According to PBE, ordered In₀.₅Ga₀.₅AlO₃ [R3] ((0001) biaxial strain, ε = -1.2%) (remark: doubtful) has a m_h* (harmonic average over directions) of 1.796 m_0. At the SevenNet-0+D3(BJ) (machine-learned potential) level, ordered Mg₀.₅Cd₀.₅Se₀.₇₅Te₀.₂₅ [P3m1] ((0001) biaxial strain, ε = +1.2%) (remark: without LO-TO splitting) shows a maximum zone-center phonon frequency (no LO-TO splitting) of 292 cm⁻¹.